Computed values

1. diamond(100)-(2×1), with one H on each dimer atom, after adsorbing 1.0 O per nm², reaction H2O(g) → O(surface) + H2(g), 1.01 nm² cell: HSE06//r2SCAN+rVV10 (remark: r2SCAN+rVV10 missed its lab check on metals; a rebuilt layer, which a real surface needn't reach) average ΔE of reaction over the coverage range from zero to the present coverage 1.04 eV
2. O diffusion along the Σ5 (001) twist grain boundary in bcc Mo: RPBE (remark: the same calculation in r2SCAN missed its lab check) relative energy of substitutional O, referenced to the most stable O state there 1.02 eV, energy penalty for interstitial occupancy by O relative to its most stable state there 0.00 eV
3. outward F diffusion at NiSi(111) (Ni/Si termination), with b < a < c, 10.4 F/nm² adsorbed layer (8 per cell), its most weakly bound atom going from the lowest-energy site at depths up to 2.15 Å to the lowest-energy site on the surface, the rest of the layer staying on the surface: rev-vdW-DF2 (remark: not checked against measurements; metastable, as a structure with another adatom moved lies lower; the saddle leads to a state with another adatom moved) overall ΔE‡ (no ZPE correction) 0.16 eV, ΔZPE‡ -0.02 eV
4. an extra Sc atom in organosilicate glass (SiCOH) with one methyl group to three Si, charge 0, mean over cells' lowest sites: DFT (r2SCAN) (remark: this method missed its lab check; the glass is a bond-switching model) minimum interatomic distance to Sc 1.92 Å